| crystal | symmetry | functional | magnetic moment [μB per atom] |
|---|---|---|---|
| Na2NiTcO4 | P2/c, #13 | r2SCAN+U | 0.00 |
| Hf3Ni3Sb4 | I-43d, #220 | DFT (r2SCAN) | 0.00 |
| ZrBr | P3m1, #156 | DFT (PBE) | 0.00 |
| LiNbRuIn | F-43m, #216 | DFT (r2SCAN) | 0.00 |
| stannite CuZn2GaSe4 | I-42m | r2SCAN+rVV10 | 0.00 |
| Os9Cu | P-6m2, #187 | DFT (PBE) | 0.00 |
| CdPa2O6 | Immm | r2SCAN+U | 0.00 |
| SrRuZnP2 | P4/nmm, #129 | DFT (r2SCAN) | 0.00 |
| K4Ta6O17 | Amm2, #38 | DFT (r2SCAN) | 0.00 |
| LiPO2F2 | P-421m | DFT (r2SCAN) | 0.00 |
| Na3Ca2WO6 | C2/m | r2SCAN+U | 0.00 |
| Sc2O(OH)2Br2·H2O | P-1, #2 | r2SCAN+rVV10 | 0.00 |
| CoFe2V3O8 | R-3m, #166 | DFT (r2SCAN) | 0.29 |
| Sc2Zn3Al | R-3m, #166 | DFT (PBE) | 0.00 |
| ScPtAs | Pnma, #62 | DFT (PBE) | 0.00 |
| KTh2Se6 | Immm, #71 | r2SCAN+rVV10 | 0.00 |
| ScPtAl | Pnma, #62 | DFT (r2SCAN) | 0.00 |
| Ba2LaBiO6 | R-3 | r2SCANh | 0.00 |
| Na2P3 | Fmmm, #69 | DFT (r2SCAN) | 0.00 |
| Cs2NbVSe6 | Cm, #8 | DFT (r2SCAN) | 0.00 |
| Cr2TiSe4 | C2/m, #12 | DFT (r2SCAN) | 1.14 |
| Ni2NbSe3 | P2_1/m, #11 | r2SCAN+rVV10 | 0.00 |
| CsHgOF | C2/m, #12 | hybrid DFT (HSE06) | 0.00 |
| UTa2N2 | R-3m, #166 | DFT (r2SCAN) | 0.42 |